Calculated properties

Crystal & Symmetry & Case & Functional & Remark & Result \\
\hline
beta-IrSn$_4$ & - & r2SCAN structure & DFT (r2SCAN) & - & ballistic conductance per unit area across the (001) plane 0.270 ×10¹⁵ S/m²; ballistic conductance per unit area across the (100) plane 0.340 ×10¹⁵ S/m²; ballistic conductance per unit area across the (110) plane 0.351 ×10¹⁵ S/m²; ballistic conductance per unit area across the (101) plane 0.341 ×10¹⁵ S/m²; ballistic conductance per unit area across the (111) plane 0.351 ×10¹⁵ S/m² \\
Pt$_5$Ga$_3$ & No. 65 & r2SCAN structure, axes c < a < b & hybrid DFT (HSE06) & the lattice has imaginary phonons at 295 K in one or more functionals & ballistic conductance per unit area across the (111) plane 0.524 ×10¹⁵ S/m² \\
Cr$_5$B$_3$ & No. 140 & r2SCAN structure & DFT (r2SCAN) & - & ballistic conductance per unit area across the (001) plane 0.983 ×10¹⁵ S/m²; ballistic conductance per unit area across the (100) plane 0.913 ×10¹⁵ S/m²; ballistic conductance per unit area across the (110) plane 0.909 ×10¹⁵ S/m²; ballistic conductance per unit area across the (101) plane 0.948 ×10¹⁵ S/m²; ballistic conductance per unit area across the (111) plane 0.939 ×10¹⁵ S/m² \\
Y2ReC2 & Pnma & r2SCAN structure, axes b < a < c & LAK & - & ballistic conductance per unit area across the (001) plane 0.234 ×10¹⁵ S/m²; ballistic conductance per unit area across the (100) plane 0.341 ×10¹⁵ S/m²; ballistic conductance per unit area across the (010) plane 0.248 ×10¹⁵ S/m²; ballistic conductance per unit area across the (110) plane 0.312 ×10¹⁵ S/m²; ballistic conductance per unit area across the (101) plane 0.303 ×10¹⁵ S/m²; ballistic conductance per unit area across the (011) plane 0.274 ×10¹⁵ S/m² \\
Heusler LuNi$_2$Sn & - & r2SCAN structure & LAK & - & ballistic conductance per unit area across the (001) plane 0.489 ×10¹⁵ S/m²; ballistic conductance per unit area across the (110) plane 0.546 ×10¹⁵ S/m²; ballistic conductance per unit area across the (111) plane 0.574 ×10¹⁵ S/m² \\
HfVSi & No. 129 & r2SCAN structure & LAK & - & ballistic conductance per unit area across the (001) plane 0.297 ×10¹⁵ S/m²; ballistic conductance per unit area across the (100) plane 0.547 ×10¹⁵ S/m²; ballistic conductance per unit area across the (110) plane 0.480 ×10¹⁵ S/m²; ballistic conductance per unit area across the (101) plane 0.502 ×10¹⁵ S/m²; ballistic conductance per unit area across the (111) plane 0.471 ×10¹⁵ S/m² \\
titanium monoboride & No. 62 & - & hybrid DFT (HSE06) & not checked against measurements & ballistic conductance per unit area across the (111) plane 0.845 ×10¹⁵ S/m²; direction-averaged specific Sharvin conductance 0.700 ×10¹⁵ S/m² \\
YRh2B2C & I4/mmm & r2SCAN structure & DFT (r2SCAN) & - & ballistic conductance per unit area across the (001) plane 0.511 ×10¹⁵ S/m²; ballistic conductance per unit area across the (100) plane 0.574 ×10¹⁵ S/m²; ballistic conductance per unit area across the (110) plane 0.593 ×10¹⁵ S/m²; ballistic conductance per unit area across the (101) plane 0.563 ×10¹⁵ S/m²; ballistic conductance per unit area across the (111) plane 0.584 ×10¹⁵ S/m² \\